Simulation summary

According to WC, nickel diantimonide (space group No. 225) (at the lattice parameters of PtSb2) has a net magnetization of 0.00 μB per atom.